| crystal | symmetry | case | theory | remark | formation energy [eV/atom] |
|---|---|---|---|---|---|
| rhombohedral intermetallic RhCu | R-3m | - | r2SCAN meta-GGA | doubtful: it includes the strain energy of another functional's geometry | 0.07 |
| tetragonal intermetallic Mn3Co3Sn2 | P4mm | - | SevenNet-l3i5 (machine-learned potential) | not the ground state | 0.07 |
| SiSn | Imm2 | - | r2SCAN+rVV10 | doubtful: it includes the strain energy of another functional's geometry | 0.16 |
| Fe3GaC | Pm-3m | - | MACE-MPA-0 (machine-learned potential) | - | -0.07 |
| hexagonal tungsten rhenium telluride WReTe4 | P-6m2 | - | PET-OMat-S (machine-learned potential) | doubtful: it includes the strain energy of another functional's geometry | 0.06 |
| orthorhombic GaLiSTe | Aem2 | - | DFT (PBE) | - | -0.78 |
| rhombohedral calcium lanthanum ruthenium oxide Ca2LaRuO6 | R-3 | - | AM05 | doubtful: it includes the strain energy of another functional's geometry | -2.43 |
| GaAlAsSb | Pmm2 | - | PW91 | - | -0.29 |
| orthorhombic ordered Ge0.5Si0.5O2 | Cmmm | - | DFT-LDA | - | -2.51 |
| CuGeSb2Se5 | P3m1 | - | r2SCAN meta-GGA | doubtful: it includes the strain energy of another functional's geometry | -0.19 |
| rhombohedral Al2In5P4As3 | R3m | - | AM05 | doubtful: it includes the strain energy of another functional's geometry | -0.25 |
| SnTiS2Se2 | - | 2D slab | r2SCAN meta-GGA | - | -0.85 |